Computed values

ωB97M-V//r2SCAN+rVV10 predicts that SiH3(NMe2) adsorbed on hydroxylated anatase TiO2(001), with 4.7 terminal OH per nm² (coverage 0.78 per nm², intact) (remark: not checked against measurements; the real surface's reconstruction is left out) has an adsorption energy, negative when adsorption is favourable of -1.05 eV.
rev-vdW-DF2 predicts that CF3COOH adsorbed on a bare RuAl(110) slab (adsorbed as the whole molecule, 1.00 per square nanometre) (remark: the same calculation in r2SCAN+rVV10 missed its lab check) has an adsorption energy, negative when adsorption is favourable of -1.19 eV.
CCSD(T)-corrected RPA+rSE//r2SCAN+rVV10 predicts that NH3 adsorbed on the α-quartz SiO2 (0001) surface (9.7 geminal silanols nm⁻²) (adsorbed as the whole molecule, 0.70 per square nanometre) (remark: this method missed its lab check) has an adsorption energy, negative when adsorption is favourable of -0.50 eV.
RPBE-D3//r2SCAN+rVV10 gives N2H4 adsorbed on bare Cu2O(111) (coverage 0.81 per nm², intact) an adsorption energy, negative when adsorption is favourable of -1.80 eV.
ωB97M-V//r2SCAN+rVV10 gives NH3 adsorbed on the clean adatom–rest-atom reconstructed Ge(111)-(2×2) surface (adsorbed as the whole molecule, 0.60 per square nanometre) (remark: the same calculation in r2SCAN+rVV10 missed its lab check; a bond of the surface opens) an adsorption energy, negative when adsorption is favourable of -0.80 eV.
ωB97M-V//r2SCAN+rVV10 gives adsorbed HCOOH on an unsupported MoS2 monolayer (adsorbed as the whole molecule, 0.72 per square nanometre) (remark: not checked against measurements) an adsorption energy, negative when adsorption is favourable of -0.25 eV.
rev-vdW-DF2 predicts that acetic acid adsorbed on bare Ru(0001) (coverage 0.99 per nm², intact) (remark: the same calculation in r2SCAN+rVV10 missed its lab check) has an adsorption energy, negative when adsorption is favourable of -0.94 eV.
RPBE//rev-vdW-DF2 predicts that CH3CCC(CH3)O on Al/Rh-terminated RhAl(110) (remark: the same calculation in rev-vdW-DF2 missed its lab check) has a surface binding energy of the adsorbate, E_b (negative if bound) of -1.44 eV and a ΔE_form with CH4, H2O and H2 gases as the energy reference of 6.44 eV.
r2SCAN+rVV10 predicts that [Al(NMe2)3]2 adsorbed on hydroxylated α-Al2O3(0001), with 15.3 bridging OH per nm² (adsorbed as the whole molecule, 0.73 per square nanometre) (remark: not checked against measurements) has an adsorption energy, negative when adsorption is favourable of -1.03 eV.
rev-vdW-DF2 gives atomic H adsorbed on Cu(100), with half a layer of Cl in fourfold hollows (c(2×2)) (coverage 0.99 per nm²) (remark: not checked against measurements) an adsorption energy, negative when adsorption is favourable of -2.31 eV and an E_ads (vs. ½ H2) of 0.12 eV.
rev-vdW-DF2 predicts that the adsorbed N2H4 species on the N-terminated (10-11) facet of ε-phase TaN (remark: this method missed its lab check) has a surface binding energy of the adsorbate, E_b (negative if bound) of -2.03 eV and a formation energy w.r.t. NH3(g) + H2(g) of -0.14 eV.
ωB97M-V//r2SCAN+rVV10 gives CoCp(CO)2 adsorbed on bare bixbyite Y2O3(111) (coverage 0.52 per nm², intact) (remark: not checked against measurements) an adsorption energy, negative when adsorption is favourable of -1.98 eV.